Calculated properties

| Formula | Space group | Case | Theory | Remark | Result |
|---|---|---|---|---|---|
| Al diffusion along the Σ13 (431)[-111] symmetric tilt grain boundary in bcc Mo | - | - | RPBE | the same calculation in r2SCAN missed its lab check | Q ∥ [-111] (incl. any defect formation) 2.35 eV; Q ∥ [2-57] (incl. any defect formation) 2.66 eV; activation energy in the easiest direction minus the bulk value -1.63 eV; activation energy of the triple product sδD_gb minus that of bulk diffusion (easiest direction) -1.74 eV |
| thermal ALD of Ru on Ru(10-11) using Ru(acac)2(CO)2 and HCOOH | - | doses: 10 Pa for 2 s then 100 Pa for 10 s, with 5 s purges, acac: acetylacetonate | a mean-field microkinetic model on optB88-vdW//rev-vdW-DF2 (worse than guessing on published processes) | this model missed its lab check; the precursor already loosens a ligand as it lands; the model has no sink for the precursor's carbon, so any that stays limits growth | T_min of the ALD window (scan range 50–400 °C) 325 °C |
| amorphous In2O3 (a-In2O3) | - | O atom (bonded to 4 In at 2.10 to 2.33 Å) (the lower in coupling of 2 such), defect-free, quenched sample 5 | r2SCAN with semicore states | such values missed their lab check; a learned potential made the glass | NQCC C_Q for ¹⁷O -3.37 MHz |
| gaseous RhO | - | name: rhodium monoxide | G0W0@ωB97X-D3(BJ)//ωB97X-D3(BJ) | not checked against measurements | binding energy of occupied level 7, counted from the highest, with levels of like energy grouped 13.6 eV; binding energy of occupied level 8, counted from the highest, with levels of like energy grouped 14.1 eV; binding energy of occupied level 9, counted from the highest, with levels of like energy grouped 26.5 eV; binding energy of occupied level 10, counted from the highest, with levels of like energy grouped 28.7 eV |
| 4H-SiC | P63mc | Fe on C's site, 4H polytype, quasi-cubic (k) C site, charge +1, 1 unpaired electron, Fe relaxed off the site, like an interstitial beside a vacancy, no free-carrier scattering, averaged over directions | r2SCAN + T-matrix and Boltzmann transport | this method missed its lab check on dopants that give free carriers; the defect's scattering is probably a little low; leaves out scattering by the defect's spin or reorientation; may not be converged in the phonon mesh | k_L (300 K, defect conc. 1e17 cm⁻³) 425 W/(m K); κ_ph (T = 300 K, n_def = 1 × 10¹⁸ cm⁻³) 398 W/(m K); lattice heat conductivity for 1 × 10¹⁹ defects per cubic centimeter at 300 K 293 W/(m K); lattice heat conductivity for 1 × 10²⁰ defects per cubic centimetre at 300 K 146 W/(m K) |
| rutile TiO2 supercell (12 formula units) with 4 Zn and 8 Sb substituting for Ti atoms | - | lowest arrangement found, stress-free, space group P42/mnm, the ideal rutile cell's axes a ≤ b, single domain at 0 K and fixed strain | r2SCAN+rVV10 with PBEsol's Born charges and ε∞ | this method missed its lab check; undoped rutile TiO2 comes out much too soft | mean static relative permittivity 12.2; ε_s along a 13.1; b-axis static dielectric constant 13.1; static dielectric constant along c 10.4 |
| tantalum monocarbide | Fm-3m | randomly distributed substitutional F on C sites, 12.0 per 100 lattice sites, or 24% of the C sites, atoms at rest, averaged over directions | LDA + Kubo-Greenwood on PBEsol geometries | the lattice partly rebuilt itself on relaxing | residual electrical resistivity 149 μΩ-cm; residual resistivity per unit defect concentration 12 μΩ cm per % of sites |
| V_O–F pair near the orthorhombic HfO2(100)/amorphous SiO2 heterointerface | - | 0.7 Å into the orthorhombic HfO2 from interface 1 | DFT-r2SCAN | one site in one model; a lower state of another sort isn't counted; not checked against measurements | ΔE_pass vs. F2 molecules (exothermic < 0), E_F at midgap of o-HfO2 -5.23 eV; passivation reaction energy (negative if exothermic) from HF, releasing 1/2 H2 (Fermi level at mid-gap of orthorhombic HfO2) -2.42 eV |
| dinickel silicide | Pnma | bound Cl–vacancy pair, with the vacancy on the Ni site,, the lowest of the inequivalent Ni sites | DFT-r2SCAN | not checked against measurements; the small cell strains the interstitial, raising its energy; includes the vacancy's move to another kind of site | log10 of the vacancy concentration per host atom required to trap 50% of the Cl at 100 °C -31.9; log10 of the vacancy concentration per host atom required to trap 50% of the Cl at 400 °C -18.0; log10 of the vacancy concentration per host atom required to trap 50% of the Cl at 800 °C -11.6 |
| bare monoclinic ZrO2(-111) | - | surface Zr atom (bonded to 5 O, and to I of the adsorbate; 0.8 Å below the adsorbate-free surface's top heavy atom) beside reacted TiI4 (split into I3Ti (on O and Zr) and I (on Zr)), coverage 0.75 per nm² | r2SCAN ΔSCF on r2SCAN+rVV10 geometries | its lab check passed, but had no case like this; its calibration, in a metal, may not carry over; other products may be lower; less sure for a transition metal in a compound | Zr 3d5/2 core ionization energy (relative to the vacuum level of the surface with no adsorbate, calibrated using one experimental peak) 186.58 eV |
| O vacancy in the vicinity of the a-Al2O3/a-HfO2 interface | - | 3.0 Å into the amorphous Al2O3 from interface 1, at a site bonded to 3 Al, Fermi level at the VBM of amorphous HfO2, against O2 molecules | DFT-r2SCAN | one site in one model; not converged with the cell's size; not checked against measurements | E^f (q = +1) 3.39 eV |
| GaN(10-10) whose top Ga and N atoms carry one NH2 and one H respectively, after adsorbing 6.1 HF per nm² | - | removal of one surface atom as NH3(g), 0.99 nm² cell | HSE06//r2SCAN+rVV10 | not checked against measurements; an upper bound | removal energy at the easiest site found, with any ligands taken from the surface 0.41 eV |
| (0001) face of beta-Si3N4 carrying 6.0 NH2 sites and 6.0 NH sites per nm² | - | band of the twist of NH2 bonded to two Si (mixed with the Mo-N stretch of N bonded to Mo and Si; Si-N stretch of N bonded to Mo and Si; one mode per cell) at the reacting site after the step N-MoF5* + N2H4 → N-MoF4(NHNH2)* + HF (earlier: MoF6 binds at N-H and loses F as HF; one surface proton had also moved), 1.5 nm² cell | rev-vdW-DF2 | not checked against measurements; the product may have lower forms | infrared band strength per cell for out-of-plane polarisation 13 km/mol |
| O vacancy in the vicinity of the a-In2O3/a-HfO2 interface | - | 1.0 Å into the amorphous HfO2 from interface 1, at a site bonded to 3 Hf + 1 In | DFT-r2SCAN | one site in one model; shallow levels aren't counted; a lower structure may be missing | stable charge state across the a-In2O3 band gap 2 e |
| a-InZnO (In:Zn = 1:2) | - | O atom (bonded to 2 In and 2 Zn; 3.38 Å from the defect) at an O vacancy (charge +2; the missing O was bonded to 4 Zn; nearest metals Zn at 2.0 Å, Zn at 2.1 Å, Zn at 2.3 Å, Zn at 2.5 Å and Zn at 3.5 Å) | DFT-r2SCAN | such values missed their lab check; a learned potential made the glass; includes a lasting rearrangement of the glass | NQCC C_Q for ¹⁷O -1.97 MHz; asymmetry parameter of the nuclear quadrupole interaction 0.56 |
| diamond cubic silicon | - | complex formed by Ge on a lattice site and the Fe interstitial, net spin 3 μB at charge +1 and 2 μB at charge 0 | DFT-r2SCAN | the pair isn't bound at some charges | mass-weighted displacement ΔQ between charge states +1 and 0 1.06 amu^½ Å; largest atom displacement on changing charge state, +1/0 0.10 Å |